Simulation summary

crystal	space group	case	method	remark	result
GeAsSe	#12	interstitial hydrogen atom (H_{i})	r²SCAN+rVV10 with HSE06 band edges	further charges may be stable	(+/−) defect level above the top of the valence band 0.94 eV; (+/−) defect level below the bottom of the conduction band 0.14 eV
AlGa2Sb3	#119	antimony on the aluminum site (Sb_{Al}), in the growth that favours it most	r²SCAN+rVV10 with HSE06 band edges	-	E_f(q = +2, E_F = E_VBM) 0.59 eV; E_f(q = +1, E_F = E_VBM) 0.91 eV; E_f(q = 0, E_F = E_VBM) 1.67 eV; E_f(q = -1, E_F = E_VBM) 2.88 eV; E_f(q = -2, E_F = E_VBM) 4.18 eV; E_f(q = -3, E_F = E_VBM) 5.66 eV
delafossite CuRhO2	R-3m	interstitial H	DD-RSH-CAM	further charges may be stable	(+/0) defect level above the top of the valence band 0.68 eV; (+/0) defect level below the bottom of the conduction band 1.91 eV
lithium hafnate	#15	magnesium on the lithium site (Mg_{Li}), site 4e at 0 0.24 0.25	r²SCAN with HSE06 band edges	further charges may be stable	no-phonon line energy for hole trapping by the defect in charge state 0 5.41 eV; E_rel (h⁺ capture at q = 0) 1.33 eV; mean energy of the phonons coupled to hole capture by a centre of charge 0 64 meV; HR factor S, lower limit (h⁺ capture, charge state 0) 20.7; classical barrier for nonradiative hole capture in charge state 0 3.14 eV; vertical emission energy for radiative hole capture by the 0 state 4.09 eV
wurtzite zinc oxide	-	tin-tin pair (Sn_{Zn}–Sn_{Zn})	r²SCAN	at or just beyond a band edge in HSE06	(2+/0) defect level above the top of the valence band 1.66 eV
polar orthorhombic zirconia	-	interstitial hydrogen atom (H_{i})	r²SCAN with HSE06 band edges	-	(+/−) defect level above the top of the valence band 3.87 eV; (+/−) defect level below the bottom of the conduction band 1.62 eV
rock salt lead telluride	-	lead on the tellurium site (Pb_{Te})	r²SCAN+rVV10 with HSE06 band edges	-	(+/−) defect level above the top of the valence band 0.47 eV; (+/−) defect level below the bottom of the conduction band 0.67 eV; (−/2−) defect level above the top of the valence band 0.48 eV; (−/2−) defect level below the bottom of the conduction band 0.67 eV
AgYSb2(001)	#129	Y termination above Sb	r²SCAN	-	electron work function 2.83 eV
AlCo2Si2	#164	Ga at infinite dilution	r²SCAN	it replaces Al	enthalpy of solution at saturation 0.30 eV; relaxation volume ΔV_rel 0.5 Å³ per solute atom
ditungsten carbide	#60	dilute calcium on the tungsten site (Ca_{W})	r²SCAN	-	enthalpy of solution at saturation 1.34 eV; relaxation volume ΔV_rel 6.3 Å³ per solute atom
C4H14Br4N2Pb(001)	#2	2 Br termination above 2 Pb, 2 Br, 2 H, 2 H and N, from the bulk band edges	r²SCAN+rVV10	-	CBM depth below vacuum 3.30 eV
orthorhombic cesium calcium iodide(001)	-	2 I termination above I, from the bulk band edges	r²SCAN+rVV10	-	ionization potential (IP) 6.88 eV
BN	-	Fe migration by the interstitial mechanism, zinc-blende, charge +2	RPA+ on HSE06's orbitals	At the highest saddle the closed shell isn't the lowest electronic state; this method missed its lab check	energy barrier for migration in three dimensions 3.54 eV
LiNbO2	P63/mmc	-	r²SCAN	-	formation energy relative to the convex hull 0.0 meV atom⁻¹; E_coh per atom 6.03 eV/atom; crystal density 5.75 g/cm3
MnZnSi2O6(010)	#15	Zn (out of ZnO2) termination above 2 O (out of ZnO2) and Mn	r²SCAN+U	-	average surface stress (f_xx + f_yy)/2 (positive in tension) 1.4 N/m
wurtzite gallium nitride	#186	zinc-beryllium pair (Zn_{Ga}–Be_{i})	HSE	-	total magnetic moment in charge state +1 0 Bohr magnetons
ZnV2O6	Pbcn	(110) surface, ending in O over O and V, from the bulk band edges	r²SCAN	-	CBM depth below vacuum 6.35 eV
ZnHgS2	#8	lithium on the mercury site (Li_{Hg}), site 2a at 0 0 0	r²SCAN with HSE06 band edges	-	(+/−) defect level above the top of the valence band 0.17 eV; (+/−) defect level below the bottom of the conduction band 1.35 eV
Y2FeCrO6	P21/c	(010) surface, ending in 2 O over Y, from the bulk band edges	HSE	-	CBM depth below vacuum 3.32 eV
Hf0.857W0.143Se2	P-3m1	random alloy	r²SCAN+rVV10	-	energy of mixing 24.1 meV atom⁻¹; mixing enthalpy interaction parameter 0.591 eV per shared site; net spin moment m_s 0.03 μB/atom; crystal density 7.57 g/cm3; relative volume deviation from Vegard's law 0.3 %
PtHo3(001)	#62	Pt termination above Ho	r²SCAN	-	displacement of surface platinum atoms away from the middle of the slab -0.61 Å
BaRu1.5Cr0.5As2	I4/mmm	random alloy	r²SCAN	-	atomic volume 21.8 Å³/atom
TaCoP	Pnma	(100) surface, ending in Co over P and, on the other side, ending in Ta over Ta	r²SCAN	-	avg. surface energy γ_s 2.51 J m⁻²; mean surface stress (f_xx + f_yy)/2 (tension positive) 2.9 N/m
TaZn2N3	#36	nitrogen on the zinc site (N_{Zn})	r²SCAN with HSE06 band edges	-	(2−/3−) defect level above the top of the valence band 3.35 eV; (2−/3−) defect level below the bottom of the conduction band 0.14 eV